DFT results

At the PBE level, L12 Rh₃Ti shows a wavenumber of the lowest-lying optical phonon at the Brillouin zone centre (negative if imaginary) of 161.7 1/cm.